Simulation summary

clean C54-TiSi2(001) surface, reaction MoOF4 → MoF4* + O* (with further changes of bonds), surface cell area 1.57 nm² by r²SCAN+rVV10 (remark: other bonds change too; the slab has a lower form) -> dTS(Mo–O) of the bond cleaved in the reaction 2.69 Å, lower limit on the imaginary-mode wavenumber at the TS 95 1/cm
amorphous TiO2 with 4.1 OH per nm², reaction MoO2Br2 → MoO2Br* + Br*, 1.46 nm² cell by r²SCAN+rVV10 (remark: one patch of a glass that a learned potential made; the saddle may be that of another motion) -> dTS(Mo–O) of the bond formed in the reaction 2.05 Å, dTS(Br–Ti) of the bond formed in the reaction 2.57 Å, dTS(Mo–Br) of the bond cleaved in the reaction 3.58 Å, lower limit on the imaginary-mode wavenumber at the TS 34 1/cm